formula	space group	case	functional	work function φ [eV]
rhombohedral RhNiSi4(11-20)	R-3m, rhombohedral	3.9 Å thick film	GGA-PBEsol	4.7
Ti5O2	C2/c	(001) surface, 5.4 Å film	r2SCAN+rVV10	3.2
tetragonal HfVGe(001)	P4/nmm, tetragonal	7.2 Å thick film	WC	3.3
orthorhombic TaFeGe(010)	Pnma, orthorhombic	3.8 Å thick film	GGA-PBEsol	4.5